Simulation summary

Ta3ZrCa3N8 (space group R-3m), neutral Ca vacancy defect, cell size N_atoms = 30 by r²SCAN+SOC → density of states within about 0.4 eV of the Fermi level 0.010 states/eV per atom
Zn5Pt6Zr (space group C2/m) by r²SCAN+SOC → density of states within about 0.4 eV of the Fermi level 0.242 states/eV per atom
TaFeBa2O6 (space group P4/mmm), neutral O vacancy defect (next to 2 Fe), cell size N_atoms = 30 by PBEsol (remark: not the ground state) → density of states within about 0.4 eV of the Fermi level 0.272 states/eV per atom, spin polarisation near the Fermi level -66.92 %, net spin moment of the cell 11.15 μB, largest spin moment on one atom 3.270 μB
Ni4TiZrHfAsP3 (space group Pm) by BEEF-vdW (remark: doubtful: the average over energy may be far from the value at the Fermi level itself, and can even change the other way) → density of states within about 0.4 eV of the Fermi level 0.385 states/eV per atom
AlBa2Te4 (space group P21/m), neutral Te vacancy defect (site 2 of 3), cell size N_atoms = 28 by vdW-DF3-opt2 (remark: doubtful: the cells may differ in a second way, such as a distortion that only some of them made, so their differences needn't come from the stated change) → density of states within about 0.4 eV of the Fermi level 0.041 states/eV per atom
BiSnIn2Co2 (space group Cm) by r2SCAN → density of states within about 0.4 eV of the Fermi level 0.734 states/eV per atom
4Hc-TaSe2 by rVV10 → density of states within about 0.4 eV of the Fermi level 0.691 states/eV per atom
Y3Ga2SnGe (space group Cm) by r2SCAN → density of states within about 0.4 eV of the Fermi level 0.529 states/eV per atom, shear modulus (Hill average) 44.86 GPa, Young's modulus (Hill average) 112.3 GPa, energy of mixing from Y3Ga2Ge2 and Y3Ga2Sn2 in the C2/m structure 6.228 meV/atom, Poisson's ratio (Hill average) 0.252, longitudinal speed of sound in a polycrystal 4.726 km/s
Ti8N4O (space group P-4m2), P substituting for N (site 2 of 3), site fraction 1/8 by HSE12s → density of states within about 0.4 eV of the Fermi level 0.447 states/eV per atom
AlHfC2 (space group P4/mmm), Zn substituting for Al, site fraction 1/8 by PBEsol+SOC → density of states within about 0.4 eV of the Fermi level 0.502 states/eV per atom
SnAlTi6C2 (space group Fm-3m) by LDA → density of states within about 0.4 eV of the Fermi level 0.835 states/eV per atom, energy of mixing from Ti3AlC and Ti3SnC in the Pm-3m structure -6.914 meV/atom
Zn3Sr4Si (space group Pmm2) by r²SCAN+rVV10 → density of states within about 0.4 eV of the Fermi level 0.691 states/eV per atom